First-principles data

Calculations on BaMnF5 in P212121, #19 with r2SCAN+U shifted to the HSE06 gap yield an E_onset (direct absorption, α = 1/μm) of 3.82 eV, a calculated absorption edge offset above Eg of 0.08 eV, an E_onset (direct absorption, α = 10/μm) of 3.95 eV, a linear absorption coefficient (direct transitions, 589 nm) of 0.00 per μm and a maximum theoretical PV efficiency for a 0.5-micrometer-thick absorber (direct absorption only) of 0.3 %. Calculations on KNa2PO3S in Cm, #8 with r2SCAN shifted to the HSE06 gap yield an E_onset (direct absorption, α = 1/μm) of 5.76 eV, a calculated absorption edge offset above Eg of 0.35 eV, an E_onset (direct absorption, α = 10/μm) of 6.62 eV, a linear absorption coefficient (direct transitions, 589 nm) of 0.00 per μm and a maximum theoretical PV efficiency for a 0.5-micrometer-thick absorber (direct absorption only) of 0.0 %. With r2SCAN+rVV10 shifted to the HSE06 gap, we obtain for Ca(SH)Br in P63mc, #186 an E_onset (direct absorption, α = 1/μm) of 5.42 eV, a calculated absorption edge offset above Eg of 0.08 eV, an E_onset (direct absorption, α = 10/μm) of 5.72 eV, a linear absorption coefficient (direct transitions, 589 nm) of 0.00 per μm and a maximum theoretical PV efficiency for a 0.5-micrometer-thick absorber (direct absorption only) of 0.0 %. With r2SCAN+rVV10 shifted to the HSE06 gap, we obtain for RbNaMgTe2 in I-4m2, #119 an E_onset (direct absorption, α = 1/μm) of 2.84 eV, a calculated absorption edge offset above Eg of 0.21 eV, an E_onset (direct absorption, α = 10/μm) of 3.70 eV, a linear absorption coefficient (direct transitions, 589 nm) of 0.00 per μm and a maximum theoretical PV efficiency for a 0.5-micrometer-thick absorber (direct absorption only) of 6.2 %. Calculations on BaB4O6F2 in P21/c, #14 with r2SCAN shifted to the HSE06 gap yield an E_onset (direct absorption, α = 1/μm) of 8.80 eV, a calculated absorption edge offset above Eg of 0.28 eV, an E_onset (direct absorption, α = 10/μm) of 8.93 eV, a linear absorption coefficient (direct transitions, 589 nm) of 0.00 per μm and a maximum theoretical PV efficiency for a 0.5-micrometer-thick absorber (direct absorption only) of 0.0 %. With r2SCAN shifted to the HSE06 gap, we obtain for CsRb4F5 in C2/m, #12 an E_onset (direct absorption, α = 1/μm) of 7.73 eV, a calculated absorption edge offset above Eg of 0.22 eV, an E_onset (direct absorption, α = 10/μm) of 8.61 eV, a linear absorption coefficient (direct transitions, 589 nm) of 0.00 per μm and a maximum theoretical PV efficiency for a 0.5-micrometer-thick absorber (direct absorption only) of 0.0 %. With r2SCAN shifted to the HSE06 gap, we obtain for La3TaO7 in P-1, #2 an E_onset (direct absorption, α = 1/μm) of 5.54 eV, a calculated absorption edge offset above Eg of 0.37 eV, an E_onset (direct absorption, α = 10/μm) of 5.73 eV, a linear absorption coefficient (direct transitions, 589 nm) of 0.00 per μm and a maximum theoretical PV efficiency for a 0.5-micrometer-thick absorber (direct absorption only) of 0.0 %. Calculations on MgSO4 in I-4, #82 with r2SCAN shifted to the HSE06 gap yield an E_onset (direct absorption, α = 1/μm) of 8.74 eV, a calculated absorption edge offset above Eg of 1.25 eV, an E_onset (direct absorption, α = 10/μm) of 9.59 eV, a linear absorption coefficient (direct transitions, 589 nm) of 0.00 per μm and a maximum theoretical PV efficiency for a 0.5-micrometer-thick absorber (direct absorption only) of 0.0 %. With r2SCAN+U shifted to the HSE06 gap, we obtain for CrSbO4 in Cmmm an E_onset (direct absorption, α = 1/μm) of 4.44 eV, a calculated absorption edge offset above Eg of 1.46 eV, an E_onset (direct absorption, α = 10/μm) of 4.89 eV, a linear absorption coefficient (direct transitions, 589 nm) of 0.00 per μm and a maximum theoretical PV efficiency for a 0.5-micrometer-thick absorber (direct absorption only) of 0.1 %. With r2SCAN+rVV10 shifted to the HSE06 gap, we obtain for RbNa2LaBr6 in R3 an E_onset (direct absorption, α = 1/μm) of 5.78 eV, a calculated absorption edge offset above Eg of 0.05 eV, an E_onset (direct absorption, α = 10/μm) of 5.86 eV, a linear absorption coefficient (direct transitions, 589 nm) of 0.00 per μm and a maximum theoretical PV efficiency for a 0.5-micrometer-thick absorber (direct absorption only) of 0.0 %. Calculations on C11H7ClFN3O in Cc, #9 with r2SCAN+rVV10 shifted to the HSE06 gap yield an E_onset (direct absorption, α = 1/μm) of 3.31 eV, a calculated absorption edge offset above Eg of 0.01 eV, an E_onset (direct absorption, α = 10/μm) of 3.41 eV, a linear absorption coefficient (direct transitions, 589 nm) of 0.00 per μm and a maximum theoretical PV efficiency for a 0.5-micrometer-thick absorber (direct absorption only) of 2.0 %. With r2SCAN+U+rVV10 shifted to the HSE06 gap, we obtain for C4H8N2NiO6 in P21/c an E_onset (direct absorption, α = 1/μm) of 5.71 eV, a calculated absorption edge offset above Eg of 0.06 eV, an E_onset (direct absorption, α = 10/μm) of 6.54 eV, a linear absorption coefficient (direct transitions, 589 nm) of 0.00 per μm and a maximum theoretical PV efficiency for a 0.5-micrometer-thick absorber (direct absorption only) of 0.0 %. Calculations on Fr4HBr3 in Cmmm, #65 with r2SCAN+rVV10 shifted to the HSE06 gap yield an E_onset (direct absorption, α = 1/μm) of 4.06 eV, a calculated absorption edge offset above Eg of 0.30 eV, an E_onset (direct absorption, α = 10/μm) of 4.45 eV, a linear absorption coefficient (direct transitions, 589 nm) of 0.00 per μm and a maximum theoretical PV efficiency for a 0.5-micrometer-thick absorber (direct absorption only) of 0.0 %. With r2SCAN+U shifted to the HSE06 gap, we obtain for LiMgMoF6 in P-31c, #163 an E_onset (direct absorption, α = 1/μm) of 4.72 eV, a calculated absorption edge offset above Eg of 0.09 eV, an E_onset (direct absorption, α = 10/μm) of 7.56 eV, a linear absorption coefficient (direct transitions, 589 nm) of 0.00 per μm and a maximum theoretical PV efficiency for a 0.5-micrometer-thick absorber (direct absorption only) of 0.0 %. With r2SCAN shifted to the HSE06 gap, we obtain for CsAmMo2O8 in Pccm, #49 an E_onset (direct absorption, α = 1/μm) of 3.40 eV, a calculated absorption edge offset above Eg of 0.05 eV, an E_onset (direct absorption, α = 10/μm) of 5.00 eV, a linear absorption coefficient (direct transitions, 589 nm) of 0.00 per μm and a maximum theoretical PV efficiency for a 0.5-micrometer-thick absorber (direct absorption only) of 1.0 %. Calculations on K3Ca2PaS6 in C2/m with r2SCAN+rVV10 shifted to the HSE06 gap yield an E_onset (direct absorption, α = 1/μm) of 3.58 eV, a calculated absorption edge offset above Eg of 0.02 eV, an E_onset (direct absorption, α = 10/μm) of 3.88 eV, a linear absorption coefficient (direct transitions, 589 nm) of 0.00 per μm and a maximum theoretical PV efficiency for a 0.5-micrometer-thick absorber (direct absorption only) of 0.7 %. Calculations on Ba5I2O12 in Pnma, #62 with r2SCAN shifted to the HSE06 gap yield an E_onset (direct absorption, α = 1/μm) of 5.23 eV, a calculated absorption edge offset above Eg of 0.61 eV, an E_onset (direct absorption, α = 10/μm) of 5.73 eV, a linear absorption coefficient (direct transitions, 589 nm) of 0.00 per μm and a maximum theoretical PV efficiency for a 0.5-micrometer-thick absorber (direct absorption only) of 0.0 %. With r2SCAN shifted to the HSE06 gap, we obtain for K3Ho2ScO6 in C2/m, #12 (remark: 4f levels left out) an E_onset (direct absorption, α = 1/μm) of 5.79 eV, a calculated absorption edge offset above Eg of 0.31 eV, an E_onset (direct absorption, α = 10/μm) of 5.94 eV, a linear absorption coefficient (direct transitions, 589 nm) of 0.00 per μm and a maximum theoretical PV efficiency for a 0.5-micrometer-thick absorber (direct absorption only) of 0.0 %. With r2SCAN+rVV10 shifted to the HSE06 gap, we obtain for Cs2GdTmS4 in P-3m1 (remark: 4f levels left out) an E_onset (direct absorption, α = 1/μm) of 3.61 eV, a calculated absorption edge offset above Eg of 0.53 eV, an E_onset (direct absorption, α = 10/μm) of 3.75 eV, a linear absorption coefficient (direct transitions, 589 nm) of 0.00 per μm and a maximum theoretical PV efficiency for a 0.5-micrometer-thick absorber (direct absorption only) of 1.4 %. With r2SCAN+rVV10 shifted to the HSE06 gap, we obtain for CsNaMgTe2 in C2/m, #12 an E_onset (direct absorption, α = 1/μm) of 3.02 eV, a calculated absorption edge offset above Eg of 0.17 eV, an E_onset (direct absorption, α = 10/μm) of 3.82 eV, a linear absorption coefficient (direct transitions, 589 nm) of 0.00 per μm and a maximum theoretical PV efficiency for a 0.5-micrometer-thick absorber (direct absorption only) of 4.7 %. With r2SCAN shifted to the HSE06 gap, we obtain for Bi2TaO5F in Pca21, #29 an E_onset (direct absorption, α = 1/μm) of 4.59 eV, a calculated absorption edge offset above Eg of 0.64 eV, an E_onset (direct absorption, α = 10/μm) of 4.96 eV, a linear absorption coefficient (direct transitions, 589 nm) of 0.00 per μm and a maximum theoretical PV efficiency for a 0.5-micrometer-thick absorber (direct absorption only) of 0.0 %. Calculations on Cs3Sr2I2Cl5 in I4/mmm, #139 with r2SCAN shifted to the HSE06 gap+SOC yield an E_onset (direct absorption, α = 1/μm) of 5.14 eV, a calculated absorption edge offset above Eg of 0.18 eV, an E_onset (direct absorption, α = 10/μm) of 5.89 eV, a linear absorption coefficient (direct transitions, 589 nm) of 0.00 per μm and a maximum theoretical PV efficiency for a 0.5-micrometer-thick absorber (direct absorption only) of 0.0 %. With r2SCAN+rVV10 shifted to the HSE06 gap, we obtain for Li2Ca(CO3)2 in R-3, #148 an E_onset (direct absorption, α = 1/μm) of 7.09 eV, a calculated absorption edge offset above Eg of 0.58 eV, an E_onset (direct absorption, α = 10/μm) of 8.18 eV, a linear absorption coefficient (direct transitions, 589 nm) of 0.00 per μm and a maximum theoretical PV efficiency for a 0.5-micrometer-thick absorber (direct absorption only) of 0.0 %. Calculations on BaPbHgO2I2 in Cm with r2SCAN shifted to the HSE06 gap+SOC yield an E_onset (direct absorption, α = 1/μm) of 3.09 eV, a calculated absorption edge offset above Eg of 0.26 eV, an E_onset (direct absorption, α = 10/μm) of 3.41 eV, a linear absorption coefficient (direct transitions, 589 nm) of 0.00 per μm and a maximum theoretical PV efficiency for a 0.5-micrometer-thick absorber (direct absorption only) of 3.2 %.